DFT results

The (010) surface of CdPbAsP (Cc) (4.3 Å film) was studied in PBEsol, where its valence band maximum below the vacuum level equals 5.17 eV.
Within WC, a neutral Ca-on-Pd antisite in Ca2Pd3Si (R-3m) (24-atom cell, from the pure elements) (remark: doubtful: it includes the strain energy of another functional's geometry) is found to have an E_f of 2.36 eV.
Y3Sb2S(11-20) (P-3m1) (t_film = 12.5 Å) was studied in HSE12s, where its density of states within about 0.2 eV of the Fermi energy equals 0.298 states/eV per atom.
HgB2C8N8 (P-3m1) was studied in LDA, where its calculated widest DOS gap near the Fermi level E_F equals 4.385 eV and its calculated energy gap between occupied and unoccupied states equals 4.385 eV.
The (100) surface of K3NiO2 (P42/mnm) (12.0 Å film) was studied in r2SCAN, where its electron affinity (EA) equals 1.93 eV.
Within HSEsol, the neutral N vacancy (V_N) in ZrTi3N (Pm-3m) (supercell size: 35 atoms) is found to have a density of states within about 0.4 eV of the Fermi energy of 0.660 states/eV per atom.
The (100) surface of LaPdSb2 (P4/nmm) (8.9 Å film) was studied in PET-OMAD-S (machine-learned potential), where its surface formation energy equals 0.71 J/m².
The (10-10) surface of NbMoCo4 (P-3m1) (4.0 Å film) was studied in PBEsol (remark: doubtful), where its largest single-site spin moment (m_max) equals 1.061 μB.